Simulation summary

HSE06 ΔSCF on r2SCAN geometries run on amorphous InGaZnO4 of low density (5.24 g/cm³), O atom (of a hydroxyl; neighbours Zn at 2.03 Å (which has 4 O), Zn at 2.05 Å (4 O), In at 2.15 Å (5 O); H at 0.969 Å; 0.97 Å from the defect) at an O vacancy holding two H (charge +2; as one H on metal and a hydroxyl; the missing O was bonded to 2 Ga and 1 Zn; nearest metals Ga at 1.8 Å, Zn at 2.0 Å, Ga at 2.7 Å, Zn at 3.1 Å and Zn at 3.6 Å) (remark: a learned potential made the glass; without the cell's charged background, about 0.2 eV higher per unit of positive charge) finished: core-electron binding energy shift ΔCEBE of O 1s from the O mean in the defect-free film = 1.99 eV
r2SCAN on r2SCAN+rVV10 geometries run on bare Ir(111), surface Ir atom (bonded to 9 Ir, and to N of the adsorbate; 0.1 Å above the adsorbate-free surface's top heavy atom) beside intact adsorbed NH3, coverage 0.98 per nm² finished: initial-state Bader charge of Ir (no core hole) = 0.12 e, Bader charge on core-ionised Ir, counting the hole's positive charge = -0.04 e
r2SCAN+rVV10 run on a free-standing (100) film of 6 cation layers cut from β (C2/m) Ga2O3, indexed on a 12.2 × 3.0 × 5.8 Å cell, at +2% biaxial strain, bare (remark: not checked against measurements; the k-mesh can miss a band edge) finished: E_vac − E_VBM averaged over both surfaces = 7.29 eV, depth of the conduction band minimum below the vacuum level, averaged over both faces = 4.54 eV, calculated electronic band gap (counting any surface states) = 2.75 eV
HSE06 run on 2H-WSe2 (P63/mmc), Ru on W's site, with the pure elements as reservoirs (remark: a hybrid suits this metal reservoir poorly; not checked against measurements) finished: midgap formation energy = 1.80 eV, thermodynamically stable charge state at EF = E_VBM + Eg/2 = 0.00 e, formation energy (charge +1, Fermi level at VBM) = 1.33 eV, formation energy (charge 0, Fermi level at VBM) = 1.80 eV
rev-vdW-DF2//r2SCAN+rVV10 run on hydroxylated α-cristobalite SiO2(101) with 4.9 single silanols per nm², reaction O-H* + SiMe3(NHSiMe3) → O-SiMe3* + SiMe3(NH2) (first ligand exchange), 1.63 nm² simulation cell (remark: not checked against measurements) finished: adsorption energy of the reactant before it reacts (negative values mean binding) = -0.84 eV, E_rxn (separated products vs. separated reactants) = -0.68 eV, reaction energy from separated reactants to separated products, best site found = -0.78 eV, ΔE_rxn from the separated reactants to the adsorbed products, prior to desorption = -1.14 eV, desorption energy of the gas-phase product = 0.46 eV
r2SCAN+rVV10 run on NH3 on bare C-type (bixbyite) In2O3(111), 0.56 intact molecules per nm² finished: adsorption energy (negative if bound) = -1.10 eV
optB88-vdW//rev-vdW-DF2 run on HCO on Br-precovered Mo(110) (5.3 Br/nm²), periodic surface cell of 1.12 square nanometres (remark: the same calculation in rev-vdW-DF2 missed its lab check on clean surfaces; the layer rearranges into a higher form than its reference, and a lower one may exist) finished: E_form (ref. CH4(g), H2O(g), H2(g)) = 0.59 eV, adsorption energy difference from the bare surface (positive if weaker) = 0.43 eV
scalar-relativistic r2SCAN run on free pair of neutral chlorine and cobalt atoms, lowest-energy state found, classical scattering from the repulsive branch, Co incident on Cl at rest, as a function of laboratory energy (remark: not checked against measurements) finished: nuclear stopping cross section at 266 eV = 364 eV Å², nuclear stopping cross section at 799 eV = 662 eV Å², nuclear stopping cross section at 2662 eV = 1170 eV Å², nuclear stopping cross section at 7987 eV = 1650 eV Å²
r2SCAN+rVV10 on r2SCAN geometries run on excess Mg atom in non-crystalline SiO2, charge state q = +1, electron chemical potential at midgap, average over the cells' most stable sites (remark: not checked against measurements; a learned potential made the glass) finished: incorporation energy with respect to bulk Mg = 0.25 eV, solution energy referenced to the isolated Mg atom = -1.56 eV
PBEsol run on TiC (Fm-3m), randomly placed O atoms on C sites, 12.0 defects per 100 lattice sites, i.e. 24% of the C sublattice finished: density = 5.12 g/cc, relative volume difference from the pristine crystal with the same number of sites (uncertain by 0.5 percentage points or more) = -0.5 %
transition-state theory on r2SCAN+rVV10 run on non-crystalline Si3N4 with 4.3 surface NH2 and 4.3 surface NH per square nanometer, reaction N-[C2H6ClSi]* + MoO2Cl2 → N-MoOCl2(O[C2H6ClSi])* at a full inhibitor layer of dichlorodimethylsilane (bound by SiMe2Cl2 + H* → SiC2H6Cl* + HCl; 2.6 per nm²), less one molecule per cell,, surface cell area 1.16 nm², p = 10 Pa (remark: not checked against measurements; its edge-sharing tetrahedra may be unusually reactive; one patch of a glass that a learned potential made; the slab has a lower form; with estimated vibrations) finished: base-10 logarithm of the Arrhenius A factor for reaction from the adsorbed precursor state in s⁻¹ at 400 °C = 13.2, log10(k/s⁻¹) from the adsorbed state at 400 °C = -6.4
B2GP-PLYP-D3(BJ)//ωB97X-D3(BJ) run on removal of CO from gaseous Fe(C2H4)(CO)3 to leave Fe(C2H4)(CO)2 (remark: not checked against measurements; a ground state's spin is unsure; spin-contaminated) finished: 0 K bond dissociation energy = 1.53 eV
optB88-vdW//rev-vdW-DF2 run on RhF6 on Rh(111) (remark: the same calculation in rev-vdW-DF2 missed its lab check on binding energies) finished: adsorption free energy in the harmonic approximation at 200 °C and 10 Pa = -3.11 eV, adsorption free energy in the harmonic approximation at 300 °C and 10 Pa = -2.87 eV, adsorption free energy in the harmonic approximation at 400 °C and 10 Pa = -2.63 eV
r2SCAN run on hexagonal La2O3, Sn(i), lowest-energy structure on the migration pathway (remark: not checked against measurements) finished: relaxation volume ΔV_rel of the 0 charge state = 40.4 Å³
TASK on r2SCAN geometries run on SnO2 (P42/mnm) with Ce on 4.17% of the Sn sites (1.1×10²¹ cm⁻³), periodic array of neutral dopants, at the undoped r2SCAN lattice, no spin-orbit coupling (remark: not checked against measurements) finished: number of free carriers per dopant atom in the host bands = 0.00
r2SCAN-D4//ωB97X-D3(BJ) run on gaseous W(iPr)F5, name: pentafluoro(isopropyl)tungsten (remark: not checked against measurements; DFT may falsely share the charge between the ion's pieces) finished: adiabatic IP (cation fragments into a weakly bound complex) = 8.94 eV
HSE06 ΔSCF on r2SCAN+rVV10 geometries run on bare m-ZrO2(-111) surface, surface Zr atom (bonded to 6 O; 1.4 Å below the surface's top heavy atom; one of 9 alike) (remark: its lab check passed, but had no case like this; less sure for a transition metal in a compound) finished: Zr 3d5/2 relative binding energy (substrate line set to zero) = 0.04 eV
PBEsol run on hydroxylated m-HfO2(-111) with 2.3 terminal and 2.3 bridging OH groups per nm², band of the O-H stretch of hydrogen-bonded OH bonded to two Hf (one mode per cell) at the reacting site before the step O-H* + SiMe2(NMe2)2 → O-SiMe2(NMe2)* + HNMe2, slab model with a cell area of 1.3 nm² finished: average interatomic distance in the bonds that stretch = 1.030 Å
ωB97X-D3(BJ) run on gaseous HfCl(NMe2)2⁻, singlet, anion of: chlorobis(dimethylamido)hafnium finished: E_ZPE = 4.425 eV
harmonic transition-state theory on RPBE//rev-vdW-DF2 run on the reaction Ru(dmbd)(CO)3* → Ru(dmbd)(CO)2* + CO* on Ru(0001) precovered with 0.6 dmbd per nm², 1.59 nm² cell, dmbd: 2,3-dimethylbutadiene (remark: a ligand is bound by another atom than usual; may be too fast, as any rise to the separated fragments isn't counted) finished: 200 °C forward rate constant, log10(k/s⁻¹) = 12.0, 300 °C forward rate constant, log10(k/s⁻¹) = 12.1, 400 °C forward rate constant, log10(k/s⁻¹) = 12.1
r2SCAN+rVV10 run on (2×1)-reconstructed Si(100) surface with each dimer atom capped by a single F, etch step (*O)2(*SiF)SiF + HF(g) → (*O)2SiF2 + *SiHF (HF breaking the Si-Si dimer bond; O inserted in two of its back bonds), lateral cell size: 1.18 nm² finished: Si-F distance at the transition state (a bond that the reaction forms) = 1.99 Å, Si-H distance at the transition state (a bond that the reaction forms) = 1.83 Å, fluorine–hydrogen separation in the transition state for the bond that breaks = 1.16 Å, scissile Si–Si bond length in the transition-state geometry = 2.80 Å, TS imaginary frequency (lower bound) = 910 cm-1
ωB97X-D3(BJ) run on the gas-phase reaction Ru(chd)(CO)2 + Si(NH2)4 → RuH(NHSi(NH2)3)(chd)(CO)2, second reactant: a molecular model of an amino group; surface modeled: silicon nitride; chd: 1,3-cyclohexadiene finished: Δ‡S at 298 K and 1 bar (singlet PES, referenced to separated reactants) = -179.3 J/(mol K), ZPE contribution to ΔH‡ relative to the separated reactants on the singlet surface = -8.1 kJ/mol
PBEsol ΔSCF on r2SCAN+rVV10 geometries run on gaseous tetraisopropoxozirconium (Zr(OiPr)4), O atom (bonded to C and Zr; one of 4 alike), molecule in isolation (remark: its lab check passed, but lacked some of these elements) finished: oxygen 1s ionisation energy referred to the vacuum level and calibrated against one measured line = 536.41 eV, EB(O 1s) − EB(O 1s of O bonded to 2 H in gas-phase H2O) = -3.49 eV
harmonic transition-state theory on RPBE//rev-vdW-DF2 run on H transfer from adsorbed cyclo[CH2CH2CH2CH2CH2] to the Si-terminated RhSi(011) surface (MnP type, indexed with b < a < c) to form adsorbed cyclo[CH2CH2CH2CH2CH] finished: log10 of the reverse rate constant in s⁻¹ at 300 °C, per site at unit coverages = 1.8, reactive sticking coefficient at 300 °C (log10) = -16.3
r2SCAN on r2SCAN+rVV10 geometries run on gaseous pentaethoxoniobium (Nb(OEt)5), C atom (bonded to 3 H and C; one of 5 alike), isolated molecule finished: initial-state Bader charge of C (no core hole) = 0.02 e, Bader charge on core-ionised C, counting the hole's positive charge = -1.10 e, range (max − min) of C 1s shifts over like atoms in the initial-state approximation = 0.14 eV
r2SCAN+rVV10 with HSE06 band edges run on α-GeTe (R3m), O(Te), dopant-favourable growth limit, (Δμ_O, Δμ_Te) = (-2.85, -0.08) eV with respect to the elements (remark: a lower state may be missing; not checked against measurements) finished: formation energy (charge -2, Fermi level at VBM) = 2.58 eV
rev-vdW-DF2 run on Al-terminated Al3Ti(110) with one Ti atom 1.3 Å below the surface replaced by Hf finished: height of Hf relative to the top atomic plane of the clean surface = -1.19 Å, off-center displacement of Hf = 0.06 Å, shortest d(Hf–Al) = 2.76 Å, q_Bader(Hf) = 0.63 e, maximum displacement of the host atoms = 0.06 Å
RPBE//rev-vdW-DF2 run on SiI2N(C(CH3)(NCH3))(CH3) adsorbed on Si-terminated IrSi(011) (axes b < a < c) (remark: the same calculation in rev-vdW-DF2 missed its lab check; some starts fell apart, so it may be short-lived) finished: formation energy relative to CH4(g), NH3(g), SiH4(g), HI(g) and H2(g) = 2.60 eV
r2SCAN+rVV10 run on zinc blende Al0.67Sc0.33N with Be on 12.5% of the cation sites and compensating vacancies on 4.17% of the N sites, stress-free, one quasi-random Al26Sc16Be6N46 cell (remark: not checked against measurements) finished: cell parameter a = 4.505 Å
PBEsol run on 2-atom Pt nucleus on a W(110) substrate, most stable cluster geometry obtained, surface reaction not included (remark: the same calculation in r2SCAN+rVV10 missed its lab check) finished: cluster binding energy per atom vs. separated adatoms on the surface (positive = bound) = 0.05 eV, dissociation energy for loss of one atom as an isolated adatom = 0.10 eV, energy per atom relative to the bulk metal = -0.73 eV
scalar-relativistic r2SCAN run on free pair of neutral lithium and platinum atoms, lowest electronic state found, unrestricted calculation finished: S² expectation value at an internuclear distance of 0.9 Å = 0.75, S² expectation value at an internuclear distance of 1 Å = 0.75, S² expectation value at an internuclear distance of 1.1 Å = 0.76, S² expectation value at an internuclear distance of 1.2 Å = 0.76, S² expectation value at an internuclear distance of 1.3 Å = 0.75, S² expectation value at an internuclear distance of 1.4 Å = 0.75
r2SCAN + spin-orbit coupling + Boltzmann transport with a constant relaxation time run on SrMgPt (Pnma), crystal structure from r2SCAN, cell edges b, a, c in order of increasing length (remark: the same calculation in r2SCAN missed its lab check on Hall coefficients for a constant mean free path; the mean Hall coefficient's sign depends on the scattering that is assumed) finished: ordinary Hall effect (OHE) coefficient in a weak a-axis magnetic field at 295 K (negative for electrons) = -0.188 ×10⁻¹⁰ m³/C, ordinary RH at 295 K (H ∥ b, low-field limit, negative if electron-like) = 7.57 ×10⁻¹⁰ m³/C, low-field ordinary RH (295 K, H ∥ c) = 2.07 ×10⁻¹⁰ m³/C, orientation-averaged normal Hall coefficient at 295 K (low field, negative for n-type conduction) = 3.15 ×10⁻¹⁰ m³/C